Simulation summary

tetragonal ordered Ge₀.₁₂₅Si₀.₈₇₅ (I4̄2m), (001)-plane biaxial strain: -1% by DFT (PBE) → strain perpendicular to the (001) plane 0.738 %
AgO4I (I-42m), +0.5% biaxial strain in the (001) plane by PBE+D3(BJ) → strain perpendicular to the (001) plane -0.628 %
tetragonal barium iron tantalate (P4/mmm), (001)-plane biaxial strain: -2% by DFT (PBE) (remark: not the ground state) → strain perpendicular to the (001) plane 2.308 %
tetragonal FeSrNO₂ (P4/mmm), (001)-plane biaxial strain: -1% by DFT (PBE) → strain perpendicular to the (001) plane 0.526 %
tetragonal Ru₂WTi (P4/mmm), (001)-plane biaxial strain: -3% by r2SCAN meta-GGA → strain perpendicular to the (001) plane 3.677 %
tetragonal Ni₃Co₃FePt (P4mm), (001)-plane biaxial strain: -0.5% by DFT (PBE) → strain perpendicular to the (001) plane 0.588 %
alpha-WB (I41/amd), -3% biaxial strain in the (001) plane by DFT-LDA → strain perpendicular to the (001) plane 2.894 %
tetragonal MnCuAs, (001)-plane biaxial strain: -1.5% by DFT (PBE) → strain perpendicular to the (001) plane 1.115 %
tetragonal Hf₂PbBaO₆ (P4/mmm), (001)-plane biaxial strain: +0.8% by DFT (PBEsol) → strain perpendicular to the (001) plane -0.396 %
defect chalcopyrite cadmium gallium selenide, (001)-plane biaxial strain: +4.5% by r2SCAN meta-GGA → strain perpendicular to the (001) plane -5.576 %
defect chalcopyrite Al₂CdTe₄, (001)-plane biaxial strain: +3% by DFT-LDA → strain perpendicular to the (001) plane -3.526 %
tetragonal GeSc₂Se₂Te₂ (I4̄m2), (001)-plane biaxial strain: -0.8% by r2SCAN meta-GGA → strain perpendicular to the (001) plane 0.183 %